First-principles data

According to r2SCAN+rVV10, AgCuSr2Sb2 [P-6m2] has a formation enthalpy of -0.8 eV atom⁻¹.
According to r2SCAN+U, RhCrCa2O6 [P21/c] has a site-projected magnetic moment of Cr of 2.02 Bohr magnetons and a site-projected magnetic moment of Rh of -0.61 Bohr magnetons.
At the r2SCAN+rVV10 level, C16H18O4 [P21/c] shows an average Bader charge of C of 0.17 e, an average Bader charge of H of 0.12 e and an average Bader charge of O of -1.19 e.
At the HSE level, KRbGeSe2S [C2/m] shows a calculated E_g (direct) of 2.45 eV and a calculated band gap with SOC of 2.39 eV.